First-principles data

[SevenNet-l3i5 (machine-learned potential)] ScAu2Zn2Ga (P-3m1, #164): ΔEf = -0.43 eV per atom
[PBEsol] Na2AgCl3 (I4/mmm, #139): ΔEf = -1.38 eV per atom
[HSE06] Y2SbTe (R-3m, #166) (remark: doubtful: it includes the strain energy of another functional's geometry): ΔEf = -1.51 eV per atom
[r2SCAN+rVV10] SrCaAl4Po8 (P422, #89): ΔEf = -0.65 eV per atom
[r²SCAN] Al4Se3STe2 (Cm, #8): ΔEf = -0.92 eV per atom
[PBEsol] Zr3Ti3Ge2Si (P-62m, #189): ΔEf = -0.85 eV per atom
[vdW-DF3-opt1] MoVS3Se (Cm, #8), 2D sheet, 1-layer slab (remark: doubtful: it includes the strain energy of another functional's geometry): ΔEf = -0.89 eV per atom
[r²SCAN] Nb4InC2P (P-6m2): ΔEf = -0.75 eV per atom
[MACE-MPA-0 (machine-learned potential)] CoAgAl (I4mm): ΔEf = -0.08 eV per atom
[rev-vdW-DF2] TaSn2S3Se3 (Cm, #8): ΔEf = -0.58 eV per atom
[rVV10] Li2TeI6 (R-3, #148), 2D sheet, 1-layer slab: ΔEf = -0.89 eV per atom
[BEEF-vdW] MgZn4Se5 (I-4) (remark: doubtful: it includes the strain energy of another functional's geometry): ΔEf = -0.82 eV per atom
[MACE-MPA-0 (machine-learned potential)] Ba2SrZn (P4mm): ΔEf = -0.08 eV per atom
[MS1] Cu2TiF6 (P-31m, #162): ΔEf = -2.26 eV per atom
[PBEsol] HfPdBi (P-62m): ΔEf = -0.23 eV per atom
[BEEF-vdW] CdHg4Se2S3 (C2, #5): ΔEf = -0.18 eV per atom
[PET-OMAD-S (machine-learned potential)] Ta2Re5 (C2/m, #12): ΔEf = -0.04 eV per atom
[r2SCAN+rVV10] AuNiSb (F-43m, #216): ΔEf = -0.06 eV per atom
[HSE06] CaTl2I4 (C2/m) (remark: doubtful: it includes the strain energy of another functional's geometry): ΔEf = -1.22 eV per atom
[SOGGA] PtCd4 (I4/m, #87) (remark: doubtful: it includes the strain energy of another functional's geometry): ΔEf = -0.15 eV per atom
[PBEsol] KY2MnO5 (Immm, #71): ΔEf = -2.75 eV per atom
[PBEsol] ScTi3Co6Ni2 (R3m, #160): ΔEf = -0.35 eV per atom
[HSE06] ScGaAl8N10 (C2/m): ΔEf = -1.30 eV per atom
[HSE06] BaLaSi2 (Cmcm, #63) (remark: doubtful: it includes the strain energy of another functional's geometry): ΔEf = -0.65 eV per atom